Cr2FePd2 in Cmcm was studied in GGA-PBEsol, where its average nearest-neighbor distance around Fe (CN = 8) equals 2.510 Å. Within r²SCAN, V5Fe2Ru in Cmmm, No. 65 (remark: doubtful: the cells may be in different spin or electronic states, so their differences needn't come from the stated change) is found to have an average nearest-neighbor distance around Fe (CN = 8) of 2.555 Å.